Calculated properties

* c-BP, Ga replacing B, charge q = 0, n_def = 1×10²⁰ cm⁻³: r2SCAN + T-matrix and Boltzmann transport (remark: this method missed its lab check) phonon thermal conductivity degradation (T = 300 K) 65 %, additional thermal resistivity at room temperature 3.9 m K/kW
* AlN, C replacing Al, neutral, off-center C, 1 unpaired electron, defect concentration 1×10²⁰ cm⁻³, directionally averaged: r2SCAN + T-matrix and Boltzmann transport (remark: this method missed its lab check; leaves out scattering by the defect's spin or reorientation) phonon thermal conductivity degradation (T = 300 K) 43 %, additional thermal resistivity at room temperature 2.2 m K/kW
* InP, As replacing P, charge q = 0, n_def = 1×10²⁰ cm⁻³: HSE06 (partly with r2SCAN force constants) + T-matrix and Boltzmann transport (remark: the same calculation in r2SCAN missed its lab check) phonon thermal conductivity degradation (T = 300 K) 33 %, additional thermal resistivity at room temperature 6.8 m K/kW
* 4H-SiC (space group P6₃mc), Cu in an interstitial position, 4H phase, 1 × 10^20 cm^-3 of defects with charge +1, ignoring scattering by free carriers, mean over crystal directions: PBEsol (partly with r2SCAN force constants) + T-matrix and Boltzmann transport (remark: the same calculation in r2SCAN missed its lab check on dopants that give free carriers; the defect's scattering is probably a little low; from a small supercell, whose images affect the defect strongly) phonon thermal conductivity degradation (T = 300 K) 59 %, additional thermal resistivity at room temperature 3.4 m K/kW